DFT results

formula; space group; method; result
S3Sn2Te; C2/m; DFT-HSE06; "clamped-ion dielectric permittivity ε(∞) 8.11; refr. index 2.85; n_max − n_min 0.433; below-bandgap Fresnel reflectance 0.231; electronic contribution to the polarizability 25.9 Å³ per formula unit"
PbSb2Te4; R-3m; r2SCAN and r2SCAN+rVV10; "clamped-ion dielectric permittivity ε(∞) 31.4; phonon contribution to the static permittivity 125; refr. index 5.60; n_max − n_min 0.946; below-bandgap Fresnel reflectance 0.486; electronic contribution to the polarizability 50.5 Å³ per formula unit"
V4OF11; P1; r2SCAN+U and HSE06; "clamped-ion dielectric permittivity ε(∞) 2.76; phonon contribution to the static permittivity 3.93; refr. index 1.66; n_max − n_min 0.159; below-bandgap Fresnel reflectance 0.062; electronic contribution to the polarizability 17.5 Å³ per formula unit"
Bi2ILaO4; P4/mmm; DFT-HSE06; "clamped-ion dielectric permittivity ε(∞) 5.74; refr. index 2.40; n_max − n_min 0.229; below-bandgap Fresnel reflectance 0.169; electronic contribution to the polarizability 23.0 Å³ per formula unit"
double perovskite Ba2MoO6Zn; -; DFT-HSE06; "clamped-ion dielectric permittivity ε(∞) 4.63; refr. index 2.15; n_max − n_min 0.000; below-bandgap Fresnel reflectance 0.133; electronic contribution to the polarizability 17.4 Å³ per formula unit"
SrCuMgF6; P-31c; r2SCAN and HSE06; "clamped-ion dielectric permittivity ε(∞) 2.05; phonon contribution to the static permittivity 4.22; refr. index 1.43; n_max − n_min 0.013; below-bandgap Fresnel reflectance 0.032; electronic contribution to the polarizability 7.72 Å³ per formula unit"
MgO6TiW; P-31c; DFT-HSE06; "clamped-ion dielectric permittivity ε(∞) 4.60; refr. index 2.14; n_max − n_min 0.439; below-bandgap Fresnel reflectance 0.133; electronic contribution to the polarizability 12.9 Å³ per formula unit"
CsF4Mn; P4/n; r2SCAN+U and HSE06; "clamped-ion dielectric permittivity ε(∞) 2.43; phonon contribution to the static permittivity 4.63; refr. index 1.56; n_max − n_min 0.010; below-bandgap Fresnel reflectance 0.048; electronic contribution to the polarizability 7.77 Å³ per formula unit"
orthorhombic CuFe2S3; -; DFT-HSE06; "clamped-ion dielectric permittivity ε(∞) 10.5; refr. index 3.25; n_max − n_min 0.390; below-bandgap Fresnel reflectance 0.280; electronic contribution to the polarizability 20.0 Å³ per formula unit"
BiIrO8Sc2; Cmmm; r2SCAN and HSE06; "clamped-ion dielectric permittivity ε(∞) 6.18; phonon contribution to the static permittivity 15.1; refr. index 2.49; n_max − n_min 0.645; below-bandgap Fresnel reflectance 0.182; electronic contribution to the polarizability 22.2 Å³ per formula unit"
NO3PSr2; Pnma; DFT-HSE06; "clamped-ion dielectric permittivity ε(∞) 3.24; refr. index 1.80; n_max − n_min 0.029; below-bandgap Fresnel reflectance 0.082; electronic contribution to the polarizability 9.96 Å³ per formula unit"
MgSe2Zn; P3m1; r2SCAN and r2SCAN+rVV10; "clamped-ion dielectric permittivity ε(∞) 5.24; phonon contribution to the static permittivity 2.82; refr. index 2.29; n_max − n_min 0.025; below-bandgap Fresnel reflectance 0.154; electronic contribution to the polarizability 13.6 Å³ per formula unit"
Ba2H6NiO6; P21/c; r2SCAN+U and HSE06; "clamped-ion dielectric permittivity ε(∞) 3.01; phonon contribution to the static permittivity 9.07; refr. index 1.73; n_max − n_min 0.012; below-bandgap Fresnel reflectance 0.072; electronic contribution to the polarizability 15.2 Å³ per formula unit"
Ca5P4Sr; C2/m; DFT-HSE06; "clamped-ion dielectric permittivity ε(∞) 6.61; refr. index 2.57; n_max − n_min 0.069; below-bandgap Fresnel reflectance 0.194; electronic contribution to the polarizability 42.3 Å³ per formula unit"
GaInO3 II; -; DFT-r2SCAN; "clamped-ion dielectric permittivity ε(∞) 4.09; phonon contribution to the static permittivity 7.66; refr. index 2.02; n_max − n_min 0.015; below-bandgap Fresnel reflectance 0.115; electronic contribution to the polarizability 6.97 Å³ per formula unit"
B2S6SnSr; R-3; DFT-r2SCAN; "clamped-ion dielectric permittivity ε(∞) 5.77; phonon contribution to the static permittivity 8.49; refr. index 2.40; n_max − n_min 0.566; below-bandgap Fresnel reflectance 0.170; electronic contribution to the polarizability 33.2 Å³ per formula unit"